First-principles data

## amorphous Ta₃₉Al₁₄N₄₇ with one Ta atom replaced by Pt, site average
PBEsol on r2SCAN geometries results
remark: not checked against measurements; a learned potential made the glass; some hops don't start from their lowest state; sites were chosen for an easy hop of the host's atom
energy barrier for hopping into an adjacent Ta vacancy: 1.13 eV

## organosilicate glass (SiCOH) with CH3/Si = 1 (Si₂₂C₂₂O₃₃H₆₆ model), one Kr atom
transition-state theory on PBE0-D3(BJ) on r2SCAN+rVV10 geometries results
remark: not checked against measurements; the glass is a bond-switching model; uncertain by an order of magnitude or more; a real film may be far more permeable; in some cells the gas only turns or shifts at the saddle, or the top is approximate, as no saddle converged, or what the saddle joins is unconfirmed, or the barrier is only a lower bound for its path, or one of the path's saddles is unconfirmed, so the barrier may be too low
log10 permeability in mol/(m s Pa) at 25 °C (dilute-gas limit, median of 5 cells): -20.2
log10 permeability in mol/(m s Pa) at 200 °C (dilute-gas limit, median of 5 cells): -17.9
log10 permeability in mol/(m s Pa) at 400 °C (dilute-gas limit, median of 5 cells): -16.7

## W [#229], random substitution of tungsten by chromium, 6.0 defects per 100 lattice sites, static lattice, directionally averaged
LDA + Kubo-Greenwood on PBEsol geometries results
remark: the extrapolation to zero broadening is over 20% unsure; spin-orbit coupling, which is left out, would probably raise it
ρ0: 1.8 uOhm cm
concentration-normalised residual resistivity of the defects: 0.30 μΩ cm per % of sites

## amorphous In-Ga-Zn oxide (In:Ga:Zn = 1:1:2), O atom (bonded to 2 In and 1 Zn; 3.42 Å from the defect) at an O vacancy (charge 0; the missing O was bonded to 2 In and 2 Zn; nearest metals Zn at 1.6 Å, In at 1.9 Å, In at 2.4 Å, Zn at 2.6 Å and Ga at 3.3 Å)
HSE06 on r2SCAN geometries results
remark: such values missed their lab check; a learned potential made the glass
¹⁷O QCC (C_Q): 4.03 MHz

## (101) surface of α-cristobalite SiO₂ bearing 2.4 trimethylsiloxy and 2.4 OH groups per square nanometer, Nb atom (bonded to 5 Cl, and to O of the surface) of intact adsorbed NbCl5, θ = 0.61 nm⁻²
PBEsol ΔSCF on r2SCAN+rVV10 geometries results
remark: not checked against measurements; one of several forms of this termination; less sure, as electrons probably drifted into a level that the hole pulls down; less sure for a transition metal in a compound
Nb 3d5/2 binding energy shift relative to Nb bonded to 5 Cl in gas-phase NbCl₅: -1.79 eV

## Si3N4 [P31c], α-Si3N4-type structure, in shear on (0001) along [11-20], other stresses relaxed
PBEsol results
remark: the same calculation in r2SCAN missed its lab check; the indices depend on the axes' setting, which may be turned 180° about c from the usual one
ideal shear strength τ_max (first peak of true stress vs. strain): 42.7 GPa

## ZrB₂ [#191], Ca in solid solution, chemical-potential range limited by precipitation of the pure elements or by vacancies forming spontaneously, without other compounds as competing phases
RPBE on r2SCAN geometries results
remark: the same calculation in r2SCAN missed its lab check; may not be converged with the cell's size; this route is in doubt
equilibrium activation energy for diffusion by the Zr vacancy mechanism, relative to its most stable site (Zr-rich limit): 10.84 eV
equilibrium Ea for Zr-vacancy-assisted diffusion from the ground-state site, B-rich: 7.85 eV

## gaseous YCl3(NMe3), name: trichloro(trimethylamine)yttrium
ωB97X-D3(BJ) results
Hirshfeld charge q(Y): 0.62 e
Hirshfeld atomic charge of each Cl: -0.32 e
Hirshfeld group charge on the Me3N ligand: 0.34 e

## amorphous indium gallium oxide with an atomic In:Ga ratio of 2:1, O atom (bonded to 3 In and 1 Ga at 1.92 to 2.24 Å), quenched sample no. 3, free of defects
LAK on r2SCAN geometries results
remark: such values missed their lab check; a learned potential made the glass
¹⁷O QCC (C_Q): 2.03 MHz

## amorphous In-Zn oxide (In:Zn = 1:1), O atom (neighbours Zn at 1.89 Å (which has 3 O), Zn at 1.99 Å (4 O), Zn at 2.10 Å (6 O), In at 2.19 Å (6 O); 2.65 Å from the defect) at an O vacancy (charge 0; the missing O was bonded to 1 In and 3 Zn; nearest metals In at 1.9 Å, Zn at 2.0 Å, Zn at 2.3 Å, Zn at 2.4 Å and In at 2.9 Å)
LAK on r2SCAN geometries results
remark: such values missed their lab check; a learned potential made the glass; it may ionize in a larger cell; the sign means little, as η is near 1
¹⁷O QCC (C_Q): 2.75 MHz
asymmetry parameter of the nuclear quadrupole interaction: 0.86

## 4H-SiC [#186], vanadium-on-Si substitution, 4H polytype, charge -1, spin 1, on the quasi-cubic site of Si, about C3v symmetry, nucleus: Si with 4 C at 1.85 to 1.91 Å, 3.14 Å from the atom with the most spin, mean of 3 alike
r2SCAN on HSE06 geometries results
remark: the isotropic part lacks core polarization
Si-29 contact hyperfine constant: -17.3 MHz
²⁹Si anisotropic hyperfine parameter b (with A∥ = a + 2b): -0.84 MHz

## glassy GeSe, reaction Ge-Se + H2O → Ge-OH + H-Se of one molecule with one Ge-Se bond, one bond chosen for product stability, 2.4 Å long, coordination 4 Se at the attacked Ge and 2 Ge at the leaving Se, angle at that Se 94°
r2SCAN+rVV10 results
remark: a learned potential made the glass
ZPE correction to the energy of the reactant complex (relative to the isolated molecule and pristine glass): 0.08 eV
reaction-energy zero-point correction ΔZPE (free gas and pristine glass as reference): -0.02 eV

## Si(100)-(2×1), with one NH2 and one H on each dimer, and every NH2 on the same side of the row, band of the umbrella of CH3 bonded to C (mixed with the wag of CH2 bonded to C and N; 3 modes per cell) at the reacting site after the step N-H* + Hf(NEtMe)4 → N-Hf(NEtMe)3* + HNEtMe, 1.2 nm² cell
rev-vdW-DF2 results
remark: the product may have lower forms
intensity-weighted harmonic frequency ΣI_iω_i/ΣI_i: 1342 1/cm

## ZrN(100) surface carrying 4.8 adsorbed oxygen atoms per nm², with no adsorbates beforehand, removal of one surface atom as Zr(g), lateral cell area of 0.84 nm²
r2SCAN+rVV10 results
remark: not checked against measurements; a rebuilt layer, which a real surface needn't reach; an upper bound
removal energy at the easiest site found, with any ligands taken from the surface: 10.31 eV

## gaseous Cu(C2H4), name: (ethylene)copper
binary-encounter-Bethe (BEB) theory on G0W0 levels//ωB97X-D3(BJ) results
remark: not checked against measurements
maximum of the total ionization cross section σ_ion(E) for electron collisions: 10.6 Å²
electron energy at the ionization cross section maximum: 76 eV

## subsurface interstitial O under the Al-terminated NiAl(100) surface, 1.5 O atoms/nm², most stable site up to 2.15 Å deep
rev-vdW-DF2 results
Δz of O from the topmost clean-surface atoms (positive outward): -1.77 angstrom
nearest O–Al separation: 1.85 angstrom
nearest O–Ni separation: 2.09 angstrom
O Bader charge: -1.63 e